First-principles data

Q: What does PET-OMat-S (machine-learned potential) give for HfTi2GaB in P4/mmm?
A: The E_f is -0.4 eV per atom.

Task: estimate the HSE06 result for YAgSe2 in P3m1 (on the lattice of YAgS2).
Answer: calculated Eg 2.2 eV

Task: estimate the r2SCAN result for B3As2Sb in I-4m2 (at 10 GPa).
Answer: a 3.415 Å, lattice parameter c 14.55 Å, ρ 5.952 g/cm³, average nearest-neighbor distance 2.072 Å, minimum first-shell distance around B 2.048 Å and maximum distance from B to its first-shell neighbors 2.180 Å

Task: estimate the WC result for CaMnCr4Se8 in F-43m (+1% uniaxial strain along [111]).
Answer: largest on-site spin moment 4.182 μ_B

Task: estimate the r2SCAN result for gamma-Ge3N4 in Fd-3m.
Answer: average volume per atom 10 Å³/atom

Task: estimate the PBEsol result for Cd2Zn3S3Te2 in R3m.
Answer: elastic stiffness coefficient c44 17.03 GPa, VRH Poisson's ratio 0.338, longitudinal wave speed cL in a polycrystal 4.006 km s⁻¹, vt (polycrystal) 1.983 km s⁻¹ and Debye temperature from elastic wave velocities 227.5 K

Task: estimate the PBEsol result for magnesium tin nitride (MgSnN2) in P3m1.
Answer: elastic stiffness coefficient c44 48.16 GPa, VRH Poisson's ratio 0.297, longitudinal wave speed cL in a polycrystal 6.277 km s⁻¹, vt (polycrystal) 3.373 km s⁻¹ and Debye temperature from elastic wave velocities 464.8 K

Q: What does HSE06 give for CsRbLa2O4 in P-6m2 (+3% biaxial strain in the (0001) plane)?
A: The calculated smallest direct gap is 4.522 eV.

Q: What does mBEEF give for Na2BaSiTe4 in I-42m?
A: The electron effective mass is 0.43 mₑ.

Q: What does PBEsol give for ZnCu4S4Te in I-4?
A: The lowest zone-center optical phonon frequency (negative if imaginary) is 65.41 cm^-1.

Task: estimate the HSE06 result for HgPbS2 in P-4m2 (at 1.5 GPa).
Answer: average volume per atom 30 Å³/atom

Task: estimate the HSE06+BSE result for MgAl2GeN4 in I-42m.
Answer: refractive index at 589 nm including excitonic effects 2.284

Task: estimate the SevenNet-l3i5+D3(BJ) (machine-learned potential) result for NaGeAs in R3m.
Answer: average volume per atom 23 Å³/atom

Q: What does GW (G0W0@r2SCAN) give for CsRb3Sr2Ca2As4 in Fmm2?
A: The calculated Eg is 2.1 eV.

Q: What does AM05 give for Fe2Co in I4/mmm (at 4 GPa)?
A: The total magnetic moment per atom is 2.3 μB/atom.

Task: estimate the SevenNet-0 (machine-learned potential) result for RbK2ReO4 in I-4.
Answer: average volume per atom 21 Å³/atom